Calculated properties

formula; symmetry; case; functional; remark; result
amorphous SiO2 with 4.1 OH/nm²; -; "MoO2Cl2 adsorbed on a full inhibitor layer of benzotriazole (bound by benzotriazole + OH* → C6H4N3* + H2O; 2.1 per nm²), A = 1.45 nm² per cell"; r2SCAN+rVV10; "not checked against measurements; one patch of a glass that a learned potential made; the slab has a lower form"; molecular adsorption energy (negative if bound) -1.12 eV
a-Si3N4 with 4.3 NH2/nm² and 4.3 NH/nm²; -; "MoCl5 adsorbed on a full inhibitor layer of benzotriazole (bound by benzotriazole + NH2* → C6H4N3* + NH3; 3.4 per nm²), A = 1.16 nm² per cell"; r2SCAN+rVV10; "not checked against measurements; one patch of a glass that a learned potential made; the slab has a lower form"; molecular adsorption energy (negative if bound) -0.72 eV
anatase TiO2 with 3 Ga for Ti and 1 interstitial Ga in 12 formula units; -; lowest arrangement found, stress-free, space group P1, the ideal anatase cell's axes a ≤ b; DFT-PBEsol; the same calculation in r2SCAN+rVV10 missed its lab check; "frequency of the soft mode polarized along a 75 cm⁻¹; soft-mode frequency along the b axis 245 cm⁻¹; soft phonon frequency for polarization along c 386 cm⁻¹; soft-mode fraction of the ionic dielectric constant along a 0.34; fraction of the b-axis ionic permittivity due to the soft mode 0.23; soft-mode fraction of the ionic dielectric constant along c 0.10"
gas-phase dissociation SiMe3(O2CH) → SiMe3 + O2CH; -; -; CCSD(T)//ωB97X-D3(BJ); not checked against measurements; BDE at 0 K 5.52 eV
Ta4N3; I4/mmm; vacancy-mediated migration of Al, ordered-alloy cell, substitutional defect at Ta as a complex with a Ta monovacancy; DFT-r2SCAN; -; "aluminum Bader net charge in the minimum-energy state 2.06 e; m_Al, lowest-energy state 0.0 μB; ground-state relaxation volume -6.3 Å^3; shortest Al-N distance in the lowest-energy state 2.05 Å"
Si3N4 on polar-face GaN; -; mean line of the regular N atoms inside the amorphous Si3N4 in a stack; PBEsol ΔSCF on HSE06 geometries; "one small model of the interface; includes this model's interface dipole"; N 1s binding energy shift relative to the average inside the GaN layer 0.10 eV
diamond cubic Si; -; S_Si–B_Si, charge 0, spin 1/2, about C3v symmetry, nucleus: S with 3 Si at 2.32 to 2.33 Å, part of the defect, 3.06 Å from the atom with the most spin; PBEsol on HSE06 geometries; "probably depends on the cell's size; the isotropic part lacks core polarization"; "³³S hfcc a_iso 135 MHz; ³³S anisotropic hf interaction constant b (A_parallel = a_iso + 2b) -0.09 MHz"
a-In–Ga–Zn–O with cation ratio In:Ga:Zn = 4:1:1; -; O atom (bonded to 2 In and 2 Ga at 1.93 to 2.27 Å), pristine, quenched model 3; DFT-r2SCAN; "such values missed their lab check; a learned potential made the glass"; "¹⁷O quadrupole coupling constant (C_Q) 3.83 MHz; asymmetry parameter of the nuclear quadrupole interaction 0.26"
a-In–Ga–Zn–O with cation ratio In:Ga:Zn = 1:3:2; -; O atom (bonded to 2 Ga and 1 Zn at 1.85 to 1.92 Å) (the 2nd highest in coupling of 3 such), pristine, quenched model 7; DFT-r2SCAN; "such values missed their lab check; a learned potential made the glass"; "¹⁷O quadrupole coupling constant (C_Q) 4.27 MHz; asymmetry parameter of the nuclear quadrupole interaction 0.19"
amorphous In-Ga-Zn oxide (In:Ga:Zn = 3:1:2); -; O atom (bonded to 1 In and 3 Zn at 1.89 to 2.29 Å), defect-free, quenched sample 4; r2SCAN with semicore states; "such values missed their lab check; a learned potential made the glass"; ¹⁷O quadrupole coupling constant (C_Q) -3.86 MHz
gas-phase dissociation tBuNHNH2 → tBu + N2H3; -; parent molecule: tert-butylhydrazine; PBE0-D3(BJ)//ωB97X-D3(BJ); not checked against measurements; BDE at 0 K 2.49 eV
Ga2O3 (amorphous); -; "O atom (bonded to 4 Ga; 3.49 Å from the defect) at interstitial H (charge -1; as a hydroxyl; nearest metals Ga at 2.0 Å, Ga at 2.5 Å, Ga at 2.5 Å, Ga at 3.1 Å and Ga at 3.7 Å)"; DFT-r2SCAN; "such values missed their lab check; a learned potential made the glass; metals trap two of the electrons, and in HSE06 such forms are almost never as stable as charge +1; the sign means little, as η is near 1"; "¹⁷O quadrupole coupling constant (C_Q) -3.05 MHz; asymmetry parameter of the nuclear quadrupole interaction 0.93"
monoclinic P21/c HfO2 doped with 3.12% C on the cation sites; -; 0 GPa, Hf31CO64 quasirandom supercell, single configuration; DFT-HSE06; not checked against measurements; "shortest pseudocubic lattice parameter 5.143 Å; middle pseudocubic lattice parameter 5.162 Å; longest cell edge in the pseudocubic setting 5.308 Å"
magnesium-doped Hf0.5Zr0.5O2 in the polar Pca2_1 phase, Mg on 3.12% of cation sites with compensating V_O on 1.56% of O sites; -; zero external stress, single Zr16Hf15MgO63 SQS cell, lowest-lying free (unconstrained) switching path found, 32-f.u. cell; r2SCAN+rVV10; -; "cell volume per cation at the saddle point 33.42 Å^3; computed E_g (at the transition state) 4.52 eV"
pair of neutral Cl and La atoms in vacuum; -; lowest state found, impact parameter b = 0, vs. E_cm; scalar-relativistic LDA; not checked against measurements; "r_min(E = 1000 eV) 0.587 Å; r_min(E = 3000 eV) 0.4012 Å"
the reaction Pt(MeCp)(CH3)2* → Pt(CH3)2* + (MeCp)* on PtSi(011); -; -; non-spin-polarized r2SCAN+rVV10//rev-vdW-DF2; "the same calculation in rev-vdW-DF2 missed its lab check; these minima needn't be the lowest"; "ΔE‡_fwd relative to the local minimum adjoining the TS on the reactant side 0.031 eV; reverse activation energy relative to the adjacent product-side local minimum 1.162 eV"